Simulation summary

Q: What does r2SCAN give for rhombohedral Y2O3 (R-3c)?
A: The total magnetic moment per atom is 0.00 μB/atom.

Task: estimate the r2SCAN result for Ca3CdZr2Ti2O12 (P42).
Answer: total magnetic moment per atom 0.00 μB/atom

Task: estimate the r2SCAN result for rhombohedral Pt8Nd3Na (R3m) (remark: 4f moments left out).
Answer: total magnetic moment per atom 0.00 μB/atom

Q: What does r2SCAN give for tetragonal MnThGeO (P4/nmm)?
A: The total magnetic moment per atom is 0.00 μB/atom.

Q: What does r2SCAN give for orthorhombic W9Nb (Cmmm)?
A: The total magnetic moment per atom is 0.00 μB/atom.

Task: estimate the r²SCAN+rVV10 result for rhombohedral AlHg3Te3Br3 (R3).
Answer: total magnetic moment per atom 0.00 μB/atom

Task: estimate the r²SCAN+rVV10 result for KInO2 (R-3m).
Answer: total magnetic moment per atom 0.00 μB/atom

Q: What does r2SCAN give for monoclinic W2O5 (C2/c)?
A: The total magnetic moment per atom is 0.00 μB/atom.